First-principles data

formula  system  method  remark  energy of the heaped or upright form less the flat-lying form [eV]
adsorbed indium cluster of 4 atoms on single-layer MoTe2  unreacted with the surface  DFT (PBEsol)  the same calculation in r2SCAN+rVV10 missed its lab check  0.53
3-atom Nb cluster on the bare, p(2×2)-reconstructed Ge(100) surface with buckled dimers  unreacted with the surface  r2SCAN+rVV10  this method missed its lab check; may include a change of the surface itself; an atom lies within the surface; the flat form isn't level  0.15
Nb_3/graphene  unreacted with the surface  r2SCAN+rVV10  this method missed its lab check  1.11
a 2-atom W cluster on bare hexagonal La2O3(0001)  unreacted with the surface  DFT (PBEsol)  the same calculation in r2SCAN+rVV10 missed its lab check  2.14
Zn2 cluster on Ag(111)  unreacted with the surface  DFT (PBEsol)  the same calculation in r2SCAN+rVV10 missed its lab check  0.68
Mg_4/ZnO(10-10) (wurtzite, bare surface)  unreacted with the surface  DFT (PBEsol)  the same calculation in r2SCAN+rVV10 missed its lab check; rests on an intact structure that is metastable against reacting with the surface; the flat form isn't level  0.08
4-atom Mg nanocluster on the CH3-capped Si(111) surface, one CH3 per top Si atom  unreacted with the surface  r2SCAN+rVV10  this method missed its lab check  -0.63
In_3 cluster on α-cristobalite SiO2(101) (2.4 OSiMe3/nm², 2.4 OH/nm²)  unreacted with the surface  DFT (PBEsol)  the same calculation in r2SCAN+rVV10 missed its lab check; may include a change of the surface itself; an atom lies within the surface; the flat form isn't level  -0.07
a 5-atom Mo cluster on β-Si3N4(10-10) with 4.5 NH2 and 4.5 NH per nm²  unreacted with the surface  r2SCAN+rVV10  this method missed its lab check; the flat form isn't level  -1.81
Zn_2 on clean Ta-terminated θ-TaN(0001)  unreacted with the surface  r2SCAN+rVV10  this method missed its lab check; the slab's magnetism may be an artefact  1.47
Re_2 cluster on hydroxylated α-Al2O3(0001) with 15.3 bridging OH groups per nm²  unreacted with the surface  DFT (PBEsol)  the same calculation in r2SCAN+rVV10 missed its lab check; may include a change of the surface itself; the flat form isn't level  0.01
a 3-atom In cluster on bare RuAl(110)  unreacted with the surface  r2SCAN+rVV10  this method missed its lab check; the program warned about an electronic state; the slab's magnetism may be an artefact  1.42
Nb5 cluster on Rh(111)  unreacted with the surface  DFT (PBEsol)  the same calculation in r2SCAN+rVV10 missed its lab check  1.04
a 4-atom Pd cluster on monolayer MoSe2  unreacted with the surface  r2SCAN+rVV10  this method missed its lab check  -0.09
6-atom bismuth nucleus on the clean InP(110) surface  unreacted with the surface  r2SCAN+rVV10  this method missed its lab check; the flat form isn't level  -0.34
adsorbed Mg3 cluster on the basal plane of monolayer 1T-PtSe2  unreacted with the surface  DFT (PBEsol)  the same calculation in r2SCAN+rVV10 missed its lab check; rests on an intact structure that is metastable against reacting with the surface  0.32